Compound  Space group  Functional  Volume per atom [Å^3/atom]
ScRu₂Bi  Fm-3m, cubic  DFT (PBEsol)  17